| compound | symmetry | method | result |
|---|---|---|---|
| Zn3TeO6 | P21/c | DFT-HSE06 | computed Eg^dir 3.22 eV; computed band gap with SOC 3.22 eV; computed minimum vertical band gap in the presence of SOC 3.22 eV |
| ZrNiCuIn | F-43m | DFT-r2SCAN | bare Drude plasma energy 3.47 eV; lowest volume plasmon energy Ep 14.22 eV; onset of interband transitions 0.43 eV; solar energy absorption of an opaque layer 49 %; VLT (10 nm film) 34 %; mean ε2 over 800–2500 nm (interband only, no Drude term) 31 |